First-principles data

CHf2S (R3m) | DFT (r2SCAN) | a: 3.360 Å | unit-cell parameter c: 18.22 Å | mass density: 11.22 g/cm^3 | mean nearest-neighbour distance: 2.372 Å
Sr2Na2NiO2Se2 (I4/mmm) | PET-OMat-S (machine-learned potential) (remark: without LO-TO splitting) | highest Γ-point phonon frequency: 417 cm⁻¹
AlF6Y (Fm-3m), on the lattice of YGaF6 | hybrid DFT (HSE06) | calculated E_g (direct): 9.301 eV
CoInSi (P21/m), +1% biaxial strain in the (010) plane | PET-OMat-S (machine-learned potential) (remark: without LO-TO splitting) | highest Γ-point phonon frequency: 383 cm⁻¹